DFT results

Zn2WTi3 [P4/mmm, tetragonal] | DFT-PBEsol | basal-plane ρλ: 9.798 10⁻¹⁶ Ω m² | bulk resistivity × MFP, c direction: 26.24 10⁻¹⁶ Ω m² | Poisson's ratio (Voigt–Reuss–Hill average): 0.312 | polycrystalline longitudinal sound velocity: 5.173 km s⁻¹ | speed of sound (shear waves, polycrystal): 2.702 km s⁻¹ | Θ_D (elastic): 362.8 K
Bi4Ga4CdTe [R3m, rhombohedral], +1.5% (11-20) biaxial strain | DFT-PBEsol | volume: 32.8 Å³/atom
ScBaSiF [P4/nmm, tetragonal], -1.5% (100) biaxial strain | DFT (r2SCAN) | calculated E_gap: 0.80 eV
Mo2SiC [Imm2, orthorhombic] | PET-MAD-S 1.6 (machine-learned potential) (remark: without LO-TO splitting) | top zone-centre optical mode: 580 1/cm
BeBa2N2 [I4/mmm, tetragonal] | PBEsol+D3(BJ) (remark: doubtful) | static dielectric constant: 38.5
SnCuLiMgSe4 [I-4, tetragonal] | hybrid DFT (HSE06) | calculated E_gap: 1.75 eV
Ni3WTi4 [P4/mmm, tetragonal] | vdW-DF3-opt2 | volume: 13.9 Å³/atom
GaPSSe3 [P1, triclinic] | PET-OMAD-S (machine-learned potential) | bulk elastic modulus: 20 GPa